Calculations on a surface O atom (bonded to H and Si, and to Hf of the adsorbate; level with the adsorbate-free surface's top heavy atom) beside the adsorbed product of the step Hf-O-H* + SiH3(NiPr2) → Hf-O-SiH3* + HNiPr2 (earlier: HfCl4 binds at O-H and loses Cl as HCl, then H2O replaces the grafted group's Cl with OH, releasing HCl (three times)) on α-cristobalite SiO2(101) with 4.9 single silanols per nm² (coverage 0.61 per nm²) with r2SCAN on r2SCAN+rVV10 geometries (remark: the product may have lower forms) yield an O Bader charge (ground state) of -1.48 e and an atoms-in-molecules (AIM) charge on O with the core vacancy present and its charge counted of -0.89 e.